Calculated properties

transition-state theory on optB88-vdW//r²SCAN+rVV10 (no better than guessing on published processes) predicts that the initial uptake of Mo(C6H6)2 after the inhibitor (dimethylamino)trimethylsilane (100 Pa; a layer with a one-molecule gap in each cell wherever it stays) on bare Mo(110) versus amorphous Si3N4 with 4.3 NH2 and 4.3 NH per nm² (precursor at 10 Pa) (remark: r2SCAN+rVV10 missed its lab check on sticking probabilities; first steps on ideal surfaces, not a film's selectivity; one patch of a glass that a learned potential made; the limits are for a further step that takes 1 s or no time; the slab has a lower form; this approach missed its lab check on selectivity; uptake on Mo(110) may be too high; uptake on Si3N4 may be too low) has a lower limit of log10 of the uptake rate on Mo(110) over that on Si3N4 (150 °C) of 15.0, a lower limit of log10 of the uptake rate on Mo(110) over that on Si3N4 (250 °C) of 13.1, a lower limit of log10 of the uptake rate on Mo(110) over that on Si3N4 (350 °C) of 11.8, a upper limit of log10 of the uptake rate on Mo(110) over that on Si3N4 (150 °C) of 17.5, a upper limit of log10 of the uptake rate on Mo(110) over that on Si3N4 (250 °C) of 15.0 and a upper limit of log10 of the uptake rate on Mo(110) over that on Si3N4 (350 °C) of 13.3.